Within HSE, Pt3AgCu4 (Pmm2) is found to have an energy of formation of -0.12 eV/atom.

orthorhombic Ca2NiCuSn4 (Amm2, orthorhombic) was studied in r2SCAN+rVV10 (remark: doubtful: it includes the strain energy of another functional's geometry), where its energy of formation equals -0.46 eV/atom.

Within PET-OMat-S+D3(BJ) (machine-learned potential), orthorhombic KSnH (Ama2, orthorhombic) is found to have an energy of formation of -0.23 eV/atom.

Pt2AgTe3 (P-3m1) was studied in HSE (remark: doubtful: it includes the strain energy of another functional's geometry), where its energy of formation equals -0.42 eV/atom.